Calculated properties

Rh4NiFe5 (space group #156)
functional: HSE06 hybrid DFT
DOS within ~0.2 eV of E_F: 0.504 states/eV per atom
spin polarization ratio near the Fermi energy: -33.36 %
maximum local spin moment: 3.453 μB

Ni2AuSn (space group #123)
functional: SCAN
DOS within ~0.2 eV of E_F: 0.519 states/eV per atom
average electron speed at the Fermi level: 4.252 10⁵ m/s

Sn6NO (space group #148)
functional: DFT (PBEsol)
DOS within ~0.2 eV of E_F: 0.560 states/eV per atom
C11: 77.18 GPa
C12: 66.34 GPa
C13: 59.18 GPa
C33: 74.59 GPa
C44: -5.69 GPa

A15-type V3Ge, strained +2.25% in shear between [001] and [110]
functional: r2SCAN meta-GGA
DOS within ~0.2 eV of E_F: 1.394 states/eV per atom
strain energy E_s: 0.855 meV atom⁻¹
τ: 1.092 GPa

AgNiSn (space group #216)
functional: rSCAN
DOS within ~0.2 eV of E_F: 0.504 states/eV per atom
average electron speed at the Fermi level: 8.635 10⁵ m/s

PtAg3Ga4 (space group #146)
functional: LAK
DOS within ~0.2 eV of E_F: 0.341 states/eV per atom

Ti3Ru (space group P4/mmm)
functional: DFT (PBEsol)
DOS within ~0.2 eV of E_F: 1.247 states/eV per atom
average electron speed at the Fermi level: 2.828 10⁵ m/s
relative energy E_rel (reference: Immm structure): 44.82 meV atom⁻¹

Co5Ni3Pt2 (space group #38), strained +6.75% in shear between [010] and [001]
functional: HSEsol
DOS within ~0.2 eV of E_F: 0.292 states/eV per atom
spin polarization ratio near the Fermi energy: -29.19 %
maximum local spin moment: 2.243 μB

KMoOsO6 (space group #149)
functional: DFT (PBEsol)
DOS within ~0.2 eV of E_F: 0.515 states/eV per atom
spin polarization ratio near the Fermi energy: 11.47 %

Cr3Cu (space group Cmmm)
functional: AM05
DOS within ~0.2 eV of E_F: 0.825 states/eV per atom
average electron speed at the Fermi level: 3.727 10⁵ m/s

Au6BBi2 (space group Fm-3m)
functional: DFT (PBEsol)
remark: doubtful
DOS within ~0.2 eV of E_F: 0.378 states/eV per atom

In4MnPd5 (space group #123)
functional: HSE06 hybrid DFT
remark: not the ground state
DOS within ~0.2 eV of E_F: 0.310 states/eV per atom
spin polarization ratio near the Fermi energy: -7.56 %
maximum local spin moment: 4.519 μB

Fe4TiSi3 (space group #123), (001)-plane biaxial strain: +1%
functional: DFT (PBEsol)
DOS within ~0.2 eV of E_F: 0.257 states/eV per atom
strain energy E_s: 3.269 meV atom⁻¹
mean biaxial stress (tension positive): 5.099 GPa

CaFeIrGe2 (space group #119)
functional: HISS
DOS within ~0.2 eV of E_F: 0.264 states/eV per atom
spin polarization ratio near the Fermi energy: 24.97 %
maximum local spin moment: 3.263 μB

Cu3CS4 (space group I-42m), -1% uniaxial strain along [001]
functional: HSE06 hybrid DFT
remark: doubtful: the average over energy may be far from the value at the Fermi level itself, and can even change the other way
DOS within ~0.2 eV of E_F: 0.554 states/eV per atom

Cu3Ag (space group #139)
functional: mBEEF
DOS within ~0.2 eV of E_F: 0.282 states/eV per atom
average electron speed at the Fermi level: 11.23 10⁵ m/s

Ti5NbC2As2 (space group Amm2)
functional: TM
DOS within ~0.2 eV of E_F: 0.416 states/eV per atom

Fe2CrCSn (space group #123)
functional: r2SCAN+SOC
DOS within ~0.2 eV of E_F: 0.676 states/eV per atom
maximum local spin moment: 2.493 μB
largest orbital moment magnitude on any atom: 0.042 μB

ScPt2Ni (space group #139)
functional: HISS
DOS within ~0.2 eV of E_F: 0.345 states/eV per atom
spin polarization ratio near the Fermi energy: -37.85 %
maximum local spin moment: 1.313 μB

delta′-dititanium nitride, -1.2% strain applied along the [001] axis
functional: DFT-LDA
DOS within ~0.2 eV of E_F: 0.454 states/eV per atom

TiPt2S2Se4 (space group #164)
functional: GFN1-xTB (tight binding)
remark: doubtful: it relaxed to a cell whose proportions differ from the given one's by over 8%
DOS within ~0.2 eV of E_F: 1.173 states/eV per atom

Hf2Co (space group #140)
functional: TPSS
DOS within ~0.2 eV of E_F: 1.013 states/eV per atom

ZrWCrC (space group #187), at the lattice parameters of ZrTaCrC
functional: BEEF-vdW
DOS within ~0.2 eV of E_F: 1.096 states/eV per atom

Sc3Rh2Pt (space group P4/mmm), -2% biaxial strain in the (001) plane
functional: DFT-LDA
remark: doubtful: the k-mesh, or the interpolation on it, may be too coarse
DOS within ~0.2 eV of E_F: 0.427 states/eV per atom
strain energy E_s: 10.19 meV atom⁻¹
mean biaxial stress (tension positive): -4.233 GPa